Computed values

Compound, Space group, Functional, Result, experiment
Cs2In3Br9 (cesium indium bromide), No. 150, r2SCAN+rVV10, density ρ 4.74 g/cc; energy relative to competing phases 31 meV/atom; cohesive energy (E_coh) 2.92 eV/atom, -
V-phase AlSc2Si2, -, DFT-PBE, density ρ 3.29 g/cc; energy relative to competing phases -22 meV/atom; cohesive energy (E_coh) 4.87 eV/atom; Fermi-level density of states 0.33 per eV per atom, -
TiMoB8, Pmmm, DFT-r2SCAN, density ρ 4.50 g/cc; energy relative to competing phases 274 meV/atom; cohesive energy (E_coh) 6.18 eV/atom; Fermi-level density of states 0.21 per eV per atom, -
Ba2PbWO6 (barium lead tungsten oxide), No. 14, DFT-r2SCAN, density ρ 7.82 g/cc; energy relative to competing phases 61 meV/atom; cohesive energy (E_coh) 5.74 eV/atom, -
ErRh2In intermetallic, No. 225, DFT-PBE, density ρ 11.23 g/cc; energy relative to competing phases -106 meV/atom; Fermi-level density of states 0.32 per eV per atom, -
AgBa2IO6, No. 225, r2SCAN+rVV10, density ρ 6.73 g/cc; energy relative to competing phases -21 meV/atom; cohesive energy (E_coh) 4.35 eV/atom, -
Sc4PtSi (scandium platinum silicide), No. 11, DFT-r2SCAN, density ρ 5.46 g/cc; energy relative to competing phases 42 meV/atom; cohesive energy (E_coh) 5.25 eV/atom; Fermi-level density of states 0.72 per eV per atom, -
tetraboron carbide, No. 166, r2SCAN+rVV10, density ρ 1.12 g/cc; cohesive energy (E_coh) 5.46 eV/atom; Fermi-level density of states 0.211 per eV per atom, "B4C (phase not stated): density 2.51 g/cm³ (ceramic, hot pressed, minor secondary phases, porosity below 0.1%); B4C (rhombohedral, R-3m): cohesive energy 6.36 eV per atom (atomization energy from thermochemical data at 298 K)"
SrPd2AuAl2, Cmmm, DFT-r2SCAN, density ρ 7.99 g/cc; energy relative to competing phases 114 meV/atom; Fermi-level density of states 0.42 per eV per atom, -
LaPtAs, I41md, r2SCAN+rVV10, density ρ 10.08 g/cc; energy relative to competing phases 28 meV/atom; cohesive energy (E_coh) 5.91 eV/atom; Fermi-level density of states 0.42 per eV per atom, -
CsSmZnTe3 (cesium samarium zinc telluride), No. 63, DFT-r2SCAN, density ρ 5.35 g/cc; energy relative to competing phases -15 meV/atom, "density 5.575 g/cm³ (orthorhombic, 153 K, calculated from X-ray cell)"
Cs2FeO3 (cesium iron oxide), No. 63, r2SCAN+U, density ρ 5.29 g/cc, -
potassium hexachlorohafnate(IV), No. 87, r2SCAN+rVV10, density ρ 3.21 g/cc; energy relative to competing phases -100 meV/atom; cohesive energy (E_coh) 4.14 eV/atom, -
TlVF6 (thallium vanadium fluoride), No. 148, DFT-r2SCAN, density ρ 5.13 g/cc; energy relative to competing phases -49 meV/atom; cohesive energy (E_coh) 4.29 eV/atom, -
Ba4Bi2O, I4/mmm, DFT-PBE, density ρ 6.14 g/cc; energy relative to competing phases 7 meV/atom; cohesive energy (E_coh) 3.71 eV/atom, -
half-Heusler IrHfSb, -, DFT-r2SCAN, density ρ 13.09 g/cc; energy relative to competing phases -280 meV/atom; cohesive energy (E_coh) 6.39 eV/atom, -
CdRh2Se4 (cadmium rhodium selenide), No. 227, DFT-r2SCAN, density ρ 6.88 g/cc; energy relative to competing phases -1 meV/atom; cohesive energy (E_coh) 3.74 eV/atom, -
K3PaSe4 (potassium protactinium selenide), No. 63, r2SCAN+rVV10, density ρ 4.37 g/cc; energy relative to competing phases 131 meV/atom; cohesive energy (E_coh) 4.04 eV/atom, -
YHCl2, No. 194, rev-vdW-DF2, density ρ 3.43 g/cc; energy relative to competing phases -50 meV/atom, -
Lu5MoBi3 intermetallic, No. 193, DFT-r2SCAN, density ρ 11.63 g/cc; energy relative to competing phases 303 meV/atom; cohesive energy (E_coh) 4.12 eV/atom; Fermi-level density of states 0.88 per eV per atom, -
NaCl-type rhodium monohydride, -, DFT-r2SCAN, density ρ 10.63 g/cc; energy relative to competing phases 68 meV/atom; cohesive energy (E_coh) 3.84 eV/atom; Fermi-level density of states 0.50 per eV per atom, -
Rb7Fe2F11, C2/m, r2SCAN+U, density ρ 3.95 g/cc; energy relative to competing phases 56 meV/atom, -
Rh2ZrAl, Fm-3m, DFT-r2SCAN, density ρ 8.62 g/cc; energy relative to competing phases 20 meV/atom; cohesive energy (E_coh) 6.06 eV/atom; Fermi-level density of states 0.77 per eV per atom, -
FeRh2O6 (iron rhodium oxide), No. 136, DFT-r2SCAN, density ρ 6.72 g/cc; cohesive energy (E_coh) 4.70 eV/atom; Fermi-level density of states 0.296 per eV per atom, -
Ba2BiScO6, Fm-3m, r2SCAN+rVV10, density ρ 7.11 g/cc; energy relative to competing phases -113 meV/atom; cohesive energy (E_coh) 5.59 eV/atom, -
Cs2LiAlSb2 (cesium lithium aluminum antimonide), No. 72, DFT-PBE, density ρ 4.18 g/cc; cohesive energy (E_coh) 2.50 eV/atom, -
KAgCl2, P63mc, r2SCAN+rVV10, density ρ 3.63 g/cc; energy relative to competing phases 42 meV/atom; cohesive energy (E_coh) 3.12 eV/atom, -
Ag2VO4 (silver vanadium oxide), No. 12, DFT-r2SCAN, density ρ 5.96 g/cc; energy relative to competing phases 43 meV/atom; cohesive energy (E_coh) 4.45 eV/atom, -
europous sulfate, No. 82, r2SCAN+rVV10, density ρ 5.57 g/cc; energy relative to competing phases 91 meV/atom; cohesive energy (E_coh) 5.14 eV/atom, "EuSO4 (BaSO4 type, Pnma): density 5.38 g/cm³ (X-ray diffraction)"
FeCrO2, R-3m, r2SCAN+U, density ρ 5.10 g/cc; Fermi-level density of states 0.212 per eV per atom, -
BaB2C4, No. 40, DFT-r2SCAN, density ρ 3.69 g/cc; cohesive energy (E_coh) 6.71 eV/atom; Fermi-level density of states 0.00 per eV per atom, -
TiMn3Co4 intermetallic, No. 229, DFT-r2SCAN, density ρ 7.77 g/cc; cohesive energy (E_coh) 4.44 eV/atom; Fermi-level density of states 0.48 per eV per atom, -